alpha-quartz SiO₂ (space group P3₂21), V_O, charge state +2 by DFT (r2SCAN) → Bader charge of one O atom 3.5 Å from the defect center -1.58 e, Bader charge of one Si atom 3.6 Å from the defect center 3.15 e, Bader charge of one O atom 3.7 Å from the defect center -1.59 e, Bader charge of one O atom 4.1 Å from the defect center -1.61 e, ⟨q_Bader⟩ over 2 Si atoms at 4.4 Å from the defect centre 3.21 e, Bader charge of one O atom 4.4 Å from the defect center -1.59 e
InGaZnO4 (space group P2/m), vacancy of O, Ga and Zn ordered in rows, charge +2, on the O site with 1 Ga at 1.94 Å and 3 In at 2.21 to 2.23 Å, atom: O with 2 Ga at 1.89 to 1.90 Å and 2 Zn at 2.06 Å, 4.1 Å from the defect by DFT (r2SCAN) → O Bader charge q (ground state) -1.30 e, Bader charge difference Δq of O (defective minus pristine crystal) 0.00 e
monoclinic HfO2 (space group P21/c), interstitial H next to interstitial N, charge 0, atom: O with 1 N at 1.49 Å and 3 Hf at 2.18 to 2.21 Å, 1.5 Å from the defect by DFT (r2SCAN) → O Bader charge q (ground state) -0.88 e, Bader charge difference Δq of O (defective minus pristine crystal) 0.41 e
beta-Si₃N₄ (space group P6₃/m), nearest-neighbor Ge_Si–O_N pair, charge -1, on the N site with 3 Si at 1.73 Å, atom: O with 2 Si at 1.63 to 1.64 Å, part of the defect by DFT (r2SCAN) → O Bader charge q (ground state) -1.64 e
m-ZrO₂, nearest-neighbor V_O–V_Zr pair, charge -2, on the O site with 3 Zr at 2.05 to 2.16 Å, atom: O with 2 Zr at 1.94 to 2.02 Å, 2.1 Å from the defect by DFT (r2SCAN) → O Bader charge q (ground state) -1.21 e, Bader charge difference Δq of O (defective minus pristine crystal) 0.09 e
hydroxylated α-Al2O3(0001), with 15.3 bridging OH per nm², surface O atom (bonded to H and 2 Al, and to Hf of the adsorbate; donating an H bond to O; 0.1 Å above the adsorbate-free surface's top heavy atom; one of 2 alike) beside the adsorbed product of the step O-H* + Hf(OtBu)4 → O-Hf(OtBu)3* + tBuOH, coverage 0.73 per nm² by r2SCAN on r2SCAN+rVV10 geometries (remark: the product may have lower forms) → ground-state QTAIM charge of O -1.48 e, QTAIM charge of O in the presence of the core hole, including the hole's charge -1.10 e, initial-state O 1s CLS range over like atoms (max − min) 0.12 eV
monoclinic ordered Hf₀.₅Zr₀.₅O₂ (space group Pc), nearest-neighbor V_Zr–Hᵢ pair, polar orthorhombic phase, Hf and Zr in alternate (001) planes, charge -3, atom: O with 1 H at 0.97 Å, 1 Hf at 2.14 Å and 1 Zr at 2.17 Å, 1.0 Å from the defect by DFT (r2SCAN) → O Bader charge q (ground state) -1.38 e, Bader charge difference Δq of O (defective minus pristine crystal) -0.06 e
hydroxylated wurtzite ZnO(0001), with 5.6 bridging OH per nm², surface O atom (bonded to H and 2 Zn; accepting an H bond from O; 0.2 Å above the adsorbate-free surface's top heavy atom) beside reacted acetic acid (split into C2H3O2 (on Zn) and H (on O)), coverage 0.92 per nm² by r2SCAN on r2SCAN+rVV10 geometries (remark: the slab has an unscreened polarization field; other products may be lower) → ground-state QTAIM charge of O -1.28 e, QTAIM charge of O in the presence of the core hole, including the hole's charge -0.80 e
hexagonal La2O3 (space group P-3m1), Si on La's site next to a vacancy of La, charge -2 by DFT (r2SCAN) → Bader charge of one O atom 1.2 Å from the defect center -1.52 e, Bader charge of one O atom 1.8 Å from the defect center -1.56 e, ⟨q_Bader⟩ over 2 O atoms at 2.8 Å from the defect centre -1.56 e, ⟨q_Bader⟩ over 2 O atoms at 3.1 Å from the defect centre -1.33 e, ⟨q_Bader⟩ over 2 La atoms at 3.2 Å from the defect centre 2.09 e, ⟨q_Bader⟩ over 2 O atoms at 3.6 Å from the defect centre -1.41 e
TiN(001)/m-HfO₂(010)/TiN(001) stack with 7.5 extra O atoms per nm², O atom (bonded to 2 Ti at 1.73 to 2.19 Å and 1 Hf at 2.10 Å; 3.0 Å from the defect's centre; 2.1 Å into the monoclinic HfO2(010) from the electrode's outer plane) at Al on Hf's site (3.4 Å into the monoclinic HfO2(010) from the electrode's outer plane) in a stack by DFT (r2SCAN) (remark: one small model of the interface) → ground-state QTAIM charge of O -1.11 e, core-hole-induced increase in on-site electron occupation for bands within about 1 eV of EF 0.00
bare Si(100) in the p(2×2) buckled-dimer reconstruction, O atom (in C5MoO5; bonded to C; O-C 1.14 Å) of reacted Mo(CO)6 (split into C5MoO5 (on Si) and CO (on Si)), areal coverage of 0.85 per square nanometer by r2SCAN on r2SCAN+rVV10 geometries (remark: other products may be lower) → ground-state QTAIM charge of O -1.14 e
bare Cu(111), O atom (bonded to N, and to Cu of the surface; one of 2 alike) of intact adsorbed NO2, coverage 1.14 per nm² by r2SCAN on r2SCAN+rVV10 geometries → ground-state QTAIM charge of O -0.63 e, QTAIM charge of O in the presence of the core hole, including the hole's charge -0.48 e, adsorbate's uptake of Bader electrons in response to core ionisation (overstates the charge transfer) 0.72